Calculated properties

Calculations on Pd2Ag5Au4 (P2/m, No. 10) with r²SCAN yield a bare conduction-electron plasma energy Ep of 6.01 eV, a minimum principal-axis bare plasma energy ħω_p,min of 4.50 eV, a Q_LSP (−ε′/ε″) at 633 nm of 0.64, a percentage of solar radiation absorbed by an opaque slab of 31 %, a T_lum (film thickness 10 nm) of 30 % and a width of the photon-energy range with hyperbolic dispersion of 0.00 eV.
With r2SCAN+rVV10 shifted to the HSE06 gap, we obtain for C10H16N6S (P-1) a refractive index for 589 nm light polarised at an angle of 39° to the a-axis of 1.68, a n (λ = 589 nm, E at 26° to c) of 1.77 and a refractive index for 589 nm light polarised at an angle of 51° to the a-axis of 1.92.